Simulation summary

orthorhombic Ga<sub>2</sub>AlN<sub>3</sub> (space group No. 44), CB electrons / r²SCAN with spin–orbit coupling / thermopower at 900 K for a doping level of 1e+18 cm⁻³: -450 uV/K / thermopower at 900 K for a doping level of 1e+19 cm⁻³: -257 uV/K / thermopower at 900 K for a doping level of 1e+20 cm⁻³: -98 uV/K
tetragonal Ag<sub>2</sub>ZnGeTe<sub>4</sub> (space group No. 82), CB electrons / r²SCAN with spin–orbit coupling (remark: The undoped crystal's own electrons and holes change the coefficient by 10 μV/K or more up to 10¹⁸ per cm³ at 600 K and up to 10¹⁹ at 900 K, and the second set's often at heavier doping and lower temperature too. Those values hang on the gap, and on giving electrons and holes the same relaxation time. r2SCAN usually makes a gap too narrow. HSE06 gives these bands a gap of 0.72 eV) / thermopower at 900 K for a doping level of 1e+18 cm⁻³: -57 uV/K / thermopower at 900 K for a doping level of 1e+19 cm⁻³: -195 uV/K / thermopower at 900 K for a doping level of 1e+20 cm⁻³: -192 uV/K / thermopower at 900 K for a doping level of 1e+21 cm⁻³: -76 uV/K
half-Heusler ZrRhSb, CB electrons / r²SCAN with spin–orbit coupling (remark: The undoped crystal's own electrons and holes change the coefficient by 10 μV/K or more up to 10¹⁸ per cm³ at 900 K, and the second set's often at heavier doping and lower temperature too. Those values hang on the gap, and on giving electrons and holes the same relaxation time. HSE06 gives these bands a gap of 1.49 eV) / thermopower at 900 K for a doping level of 1e+18 cm⁻³: -739 uV/K / thermopower at 900 K for a doping level of 1e+19 cm⁻³: -601 uV/K / thermopower at 900 K for a doping level of 1e+20 cm⁻³: -404 uV/K / thermopower at 900 K for a doping level of 1e+21 cm⁻³: -213 uV/K
rhombohedral thallium hexafluoroantimonate (space group No. 166), CB electrons / HSE06 with spin–orbit coupling / thermopower at 900 K for a doping level of 1e+18 cm⁻³: -718 uV/K / thermopower at 900 K for a doping level of 1e+19 cm⁻³: -520 uV/K / thermopower at 900 K for a doping level of 1e+20 cm⁻³: -324 uV/K / thermopower at 900 K for a doping level of 1e+21 cm⁻³: -143 uV/K